Computed values

With LDA, we obtain for a BaSrSbI(11-20) slab (space group R3m) (9.8 Å slab) a valence band maximum below the vacuum level of 3.27 eV.